DFT results

GaBi₂ in #191 / r²SCAN+rVV10 / interband ε2 at 3 eV: 18 / interband ε2 at 5 eV: 3.2
Ni₅Ru in #65 / r2SCAN / interband ε2 at 3 eV: 15 / interband ε2 at 5 eV: 4.7
Sr₂CaSn₆ in #12 / r2SCAN / interband ε2 at 3 eV: 16 / interband ε2 at 5 eV: 4.6
ZrRhCu2 in I4/mmm / r2SCAN / interband ε2 at 3 eV: 32 / interband ε2 at 5 eV: 9.5
Au4GaAl in P4/mmm / r2SCAN / interband ε2 at 0.5 eV: 80 / interband ε2 at 0.75 eV: 43 / interband ε2 at 1 eV: 41 / interband ε2 at 1.25 eV: 33 / interband ε2 at 1.5 eV: 20 / interband ε2 at 2 eV: 17
RuB in P-6m2 / r2SCAN / interband ε2 at 3 eV: 12 / interband ε2 at 5 eV: 11
La₃YGe₂C in #71 / r2SCAN / interband ε2 at 3 eV: 11 / interband ε2 at 5 eV: 9.2
RhBiSb in #14 / r2SCAN / interband ε2 at 3 eV: 27 / interband ε2 at 5 eV: 8.1
Ag4InBi in F-43m / r2SCAN / interband ε2 at 3 eV: 11 / interband ε2 at 5 eV: 4.3
Ti₃GaC in #47 / r2SCAN / interband ε2 at 0.5 eV: 36 / interband ε2 at 0.75 eV: 24 / interband ε2 at 1 eV: 20 / interband ε2 at 1.25 eV: 21 / interband ε2 at 1.5 eV: 23 / interband ε2 at 2 eV: 21
Sc₆Ni₅Cu in #65 / r2SCAN / interband ε2 at 3 eV: 11 / interband ε2 at 5 eV: 9.6
Ba₃Cu₂Ge₄ in #12 / r2SCAN / interband ε2 at 0.5 eV: 25 / interband ε2 at 0.75 eV: 23 / interband ε2 at 1 eV: 14 / interband ε2 at 1.25 eV: 15 / interband ε2 at 1.5 eV: 14 / interband ε2 at 2 eV: 9.4
La₂RhS in #63 / r²SCAN+rVV10 / interband ε2 at 3 eV: 9.8 / interband ε2 at 5 eV: 6.8
MgPdPtCu in #47 / r2SCAN / interband ε2 at 0.5 eV: 22 / interband ε2 at 0.75 eV: 17 / interband ε2 at 1 eV: 18 / interband ε2 at 1.25 eV: 18 / interband ε2 at 1.5 eV: 17 / interband ε2 at 2 eV: 21
HfPd₈ in #139 / r2SCAN / interband ε2 at 3 eV: 17 / interband ε2 at 5 eV: 6.2
AgO (argentic oxide) in #131 / r2SCAN / interband ε2 at 3 eV: 10 / interband ε2 at 5 eV: 4.5
ThTc₂ in #194 / r2SCAN / interband ε2 at 0.5 eV: 122 / interband ε2 at 0.75 eV: 87 / interband ε2 at 1 eV: 65 / interband ε2 at 1.25 eV: 49 / interband ε2 at 1.5 eV: 53 / interband ε2 at 2 eV: 37
CaLa2Cu3 in P4/mmm / r2SCAN / interband ε2 at 3 eV: 8.1 / interband ε2 at 5 eV: 7.6
Sr₂CaAg₆ in #191 / r2SCAN / interband ε2 at 0.5 eV: 45 / interband ε2 at 0.75 eV: 11 / interband ε2 at 1 eV: 6.9 / interband ε2 at 1.25 eV: 17 / interband ε2 at 1.5 eV: 19 / interband ε2 at 2 eV: 11
AgMn4S8 in F-43m / r2SCAN / interband ε2 at 3 eV: 12 / interband ε2 at 5 eV: 5.9
V2Mo8Al in C2/m / r2SCAN / interband ε2 at 3 eV: 26 / interband ε2 at 5 eV: 16
Y₄PtTeS₂ in #10 / r2SCAN / interband ε2 at 0.5 eV: 39 / interband ε2 at 0.75 eV: 27 / interband ε2 at 1 eV: 19 / interband ε2 at 1.25 eV: 13 / interband ε2 at 1.5 eV: 7.5 / interband ε2 at 2 eV: 5.7
Mn2RuGe in F-43m / r2SCAN / interband ε2 at 3 eV: 17 / interband ε2 at 5 eV: 9.8
SmRuAsO in #129 / r2SCAN / interband ε2 at 0.5 eV: 2.4 / interband ε2 at 0.75 eV: 4.6 / interband ε2 at 1 eV: 4.6 / interband ε2 at 1.25 eV: 4.7 / interband ε2 at 1.5 eV: 4.1 / interband ε2 at 2 eV: 15